| crystal | symmetry | case | functional | remark | result |
|---|---|---|---|---|---|
| NiAs2O6 | P-31m | (0001) surface | r2SCAN | - | VBM depth below vacuum 6.57 eV |
| CdBe2Se3 | Fdd2 | temperature: 900, bands: hse06, doping: 20 | Boltzmann transport at a constant relaxation time (r²SCAN's bands fitted to HSE06's, with spin-orbit coupling) | - | Seebeck coefficient at 900 K and an electron concentration of 10²⁰ cm⁻³ in the constant relaxation time approximation -191 uV/K; transport effective mass of electrons for n = 10²⁰ cm⁻³ at 900 K 0.39 m_0; n-type Fermi surface complexity factor Nv*K* at 10²⁰ cm⁻³ and 900 K 2.1; peak thermoelectric power factor (PF) for electrons at 900 K with a constant relaxation time of 10 fs 35.2 μW/(cm K²); doping-optimised n-type power factor along the most favourable axis at 900 K for a 10 fs scattering time 44.5 μW/(cm K²); n-type power factor anisotropy at 900 K (best-axis peak over worst-axis value at the same doping) 2.2 |
| Ag1 Ba1 In1 Sn2 (112) surface | I4mm | - | r2SCAN | - | surface formation energy 0.51 J/m^2 |
| Au3 Rb1 Sn4 | P4/mmm | - | a learned potential, harmonic, on a structure that the potential relaxed and DFT didn't | - | lowest Γ-point optical phonon frequency from a machine-learned potential (negative if imaginary) 40 cm-1; highest zone-centre mode wavenumber from an ML force field neglecting LO/TO splitting 142 cm-1; lowest vibrational wavenumber among modes that double the unit cell (machine-learned force field, negative when imaginary) 26 cm-1; wavenumber of the largest imaginary mode from a machine-learned force field (written as negative, 0 if absent) 0 cm-1; upper limit of the phonon spectrum predicted by an ML potential 155 cm-1; average phonon frequency from a machine-learning interatomic potential 90 cm-1 |
| In3 S6 Sc1 | R3 | - | r2SCAN | - | r2SCAN high-frequency relative permittivity 7.75 |
| Ge1 O3 Zr1 | R-3 | - | derived from AMSET without the carriers' screening of phonons (r²SCAN's bands fitted to HSE06's, with spin-orbit coupling), and from the phonons' Boltzmann equation (r²SCAN+U+rVV10) | - | maximum p-type thermoelectric figure of merit at 600 K (κL scaled from 300 K) 0.0364 |
| As1 Ge1 Pr2 | Cmcm | - | vdW-DF-cx | 4f moments left out | magnetic moment per atom 0.00 μ_B/atom |
| Cd2Si2AsP3 | C2 | - | r2SCAN | - | r2SCAN high-frequency relative permittivity 10.01 |